Computed values

crystal; symmetry; system; functional; remark; result
Ta2VMoC2; P3m1; neutral Mo interstitial, 24-atom cell; r2SCAN+SOC; -; density of states within about 0.4 eV of the Fermi level 0.436 states/eV per atom
SnPd4Ba2Sb3; C222, #21; Pt_{Pd} defect (site 2 of 3), 1 out of 12; PBEsol; -; density of states within about 0.4 eV of the Fermi level 0.516 states/eV per atom
Rh6B2Sn3Bi2; P-62m, #189; V_{Bi}[0] defect, cell size N_atoms = 26; HISS; -; density of states within about 0.4 eV of the Fermi level 0.279 states/eV per atom
NpH2; Fm-3m; -; LDA; not the ground state; "density of states within about 0.4 eV of the Fermi level 1.692 states/eV per atom; spin polarisation near the Fermi level 77.94 %; shear modulus (Hill average) 12.84 GPa; Young's modulus (Hill average) 36.75 GPa; elastic constant C11 94.85 GPa; elastic constant C12 85.80 GPa"